Computed values

Co₃W₄B₂ in Cmmm, orthorhombic
functional: r2SCAN meta-GGA
volumetric mass density: 14.55 g/cm^3
E_compound − E_competing phases: 195 meV/atom
cohesive energy per atom: 6.54 eV/atom
DOS at E_F: 0.52 per eV per atom

K₂CdN₁₂ in I4̄2m, tetragonal
functional: r2SCAN meta-GGA
net magnetization: 0.0 Bohr magnetons per atom

Cu₂UGe₂ in I4/mmm, tetragonal
functional: DFT (PBE)
calculated E_gap: 0.0 eV
experiment: band gap = 0 eV (ThCr2Si2 type, a metal, no gap)

neodymium orthoantimonate in P2₁/c, monoclinic
functional: r2SCAN meta-GGA
remark: 4f moments left out
net magnetization: 0.0 Bohr magnetons per atom

AgCs in Fm3̄m, cubic
functional: DFT (PBE)
net magnetization: 0.0 Bohr magnetons per atom

RhPtAl2 in P4/mmm
functional: r2SCAN meta-GGA
cell volume per atom: 14 Å³ per atom

Cu₂MgLa₂ in P4/mbm, tetragonal
functional: DFT (PBE)
shear modulus of elasticity: 16 GPa
elastic modulus (E): 44 GPa

HgNa₂O₂ in I4/mmm, tetragonal
functional: DFT (PBE)
formation energy from the elements: -1.1 eV/atom

Ti₂YTe₄ in C2/m, monoclinic
functional: r2SCAN meta-GGA
formation energy from the elements: -1.1 eV/atom

Cr₂Mn₂CuO₈ in C2/m, monoclinic
functional: r2SCAN meta-GGA
net magnetization: 0.0 Bohr magnetons per atom

TlPbI3 in Cmcm
functional: r2SCAN+rVV10
calculated E_gap: 2.4 eV
experiment: band gap = 2.3 eV

Mn₂VSiB₄ in Pmmm, orthorhombic
functional: DFT (PBE)
formation energy from the elements: -0.5 eV/atom

NbTaI₈ in Cc, monoclinic
functional: r2SCAN+D4
volumetric mass density: 5.75 g/cm^3
E_compound − E_competing phases: 19 meV/atom

tin dioxide in P3̄m1, trigonal
functional: r2SCAN+rVV10
calculated difference between the minimum direct gap and the fundamental band gap of the freestanding monolayer: 0.60 eV
isolated-layer ionization energy IE (work function if metallic): 8.75 eV
ΔE_vac across an isolated layer: 0.00 eV
calculated band gap shift of the free-standing single layer relative to the bulk: 0.94 eV
net magnetic moment per unit area of a freestanding monolayer: 0 μB per nm²

BiSnK₂ in Pbcm, orthorhombic
functional: r2SCAN+rVV10
formation energy from the elements: -0.5 eV/atom

Sr₂C₂S in P4/nmm, tetragonal
functional: r2SCAN meta-GGA
cell volume per atom: 23 Å³ per atom

Ni₆Mg₂B in P4/mmm, tetragonal
functional: r2SCAN meta-GGA
highest magnetic moment on any atom: 0.31 μ_B
μ_0M: 0.08 T
unsigned degree of spin polarisation at E_F: 78 %
magnetic energy difference ΔE = E_other − E_FM (lowest-energy other order): 4 meV per magnetic atom

BeNaP in P6̄m2, hexagonal
functional: r2SCAN+rVV10
volumetric mass density: 2.03 g/cm^3
E_compound − E_competing phases: 24 meV/atom
cohesive energy per atom: 3.41 eV/atom

HfPd6Tl in P-6m2
functional: r2SCAN meta-GGA
shear modulus of elasticity: 52 GPa
elastic modulus (E): 142 GPa

Cr₃O₅ in C2/c, monoclinic, double counting: following, kelvin: 600
functional: PBEsol+DMFT at 600 K, paramagnetic
DMFT bandgap E_g in the PM phase: 0.0 eV
largest dynamically screened local magnetic moment along a single axis in the paramagnetic phase (DMFT): 2.7 μ_B
largest instantaneous local magnetic moment along one axis from DMFT: 2.94 μ_B

Os₂Si in Fm3̄m, cubic
functional: r2SCAN meta-GGA
bulk modulus: 284 GPa

Na₃CO₃F in R32, rhombohedral
functional: r2SCAN meta-GGA
volumetric mass density: 2.62 g/cm^3
E_compound − E_competing phases: 88 meV/atom
cohesive energy per atom: 4.59 eV/atom

AgPS in I4̄, tetragonal
functional: r2SCANh
calculated minimum direct band gap: 2.61 eV
volumetric mass density: 3.84 g/cm^3

Na3H(OH)2 in Ama2
functional: DFT (PBE)
cell volume per atom: 13 Å³ per atom

Li7Ge2O6F3 in P-31m
functional: r2SCANh
formation energy from the elements: -2.5 eV/atom

BiZrMg in P4/nmm, tetragonal
functional: DFT (PBE)
cell volume per atom: 25 Å³ per atom

CsH₄IF₄ in I4̄, tetragonal
functional: DFT (PBE)
cell volume per atom: 23 Å³ per atom

ZrSc₂Cl₄ in P2₁/m, monoclinic
functional: r2SCAN meta-GGA
cell volume per atom: 25 Å³ per atom

Mn₂CO₆Se in R3, rhombohedral
functional: r2SCAN+U
volumetric mass density: 4.27 g/cm^3

SnZr₂BaSe₆ in P2₁/m, monoclinic
functional: HSE06+D3
formation energy from the elements: -1.5 eV/atom

Fe₂Sr₂O₅ in I4/mmm, tetragonal
functional: r2SCAN+rVV10
net magnetization: 0.0 Bohr magnetons per atom

Rh₂TeBr₅ in C2/m, monoclinic
functional: an optimally tuned hybrid (PBE-based)
SR exact-exchange weight from optimal tuning: 34.4 %
spread of the WF selected for tuning: 1.77 Å²